{"formula": "iridium silicide (Ir3Si)", "case": "(101) thin film, around 11 angstroms thick, outermost iridium swapped out for ruthenium", "xc": "HSE06", "theoretical E_g [eV]": 0.00}
{"formula": "(1 1 0) intermetallic RuCoCuAl surface", "sg": "F-43m", "case": "6.1 Å thick film", "xc": "HISS", "remark": "doubtful: it includes the strain energy of another functional's geometry", "surface formation energy [J/m2]": 1.59}